| crystal | case | method | remark | Ga 1s XPS binding energy shift (initial-state approximation) referenced to the mean of all Ga sites in the defect-free film [eV] | initial-state contribution to the Ga 1s binding energy shift, referenced to the same atom with no defect present [eV] |
|---|---|---|---|---|---|
| amorphous Ga-Zn oxide (Ga:Zn = 5:1) | Ga atom (with a share of the trapped electrons; neighbours O at 1.85, 1.90 and 1.92 Å; nearest metal Ga at 2.45 Å; 1.62 Å from the defect) at an O vacancy with one H 2.1 Å away (charge -1; as H on metal; the missing O was bonded to 3 Ga; the metals nearest to the vacant site are Ga at 1.5 Å, Ga at 1.6 Å, Ga at 2.1 Å, Ga at 3.2 Å and Zn at 3.3 Å) | r2SCAN | not checked against measurements; a learned potential made the glass; metals trap two of the electrons; without the cell's charged background, about 0.2 eV higher per unit of positive charge; with the core hole its sign may differ | -0.06 | -0.19 |
| non-crystalline Ga-Zn oxide of metal composition Ga:Zn = 1:1 | Ga atom (with a share of the trapped electrons; neighbours O at 1.87, 1.90 and 1.99 Å; nearest metal Ga at 2.46 Å; 4.18 Å from the defect) at interstitial H (charge -1; as a hydroxyl; nearest metals Zn at 2.4 Å, Zn at 2.5 Å, Ga at 2.6 Å, Ga at 2.8 Å and Zn at 3.0 Å) | r2SCAN | not checked against measurements; a learned potential made the glass; metals trap two of the electrons; includes a lasting rearrangement of the glass; without the cell's charged background, about 0.2 eV higher per unit of positive charge; with the core hole its sign may differ | -0.13 | -0.10 |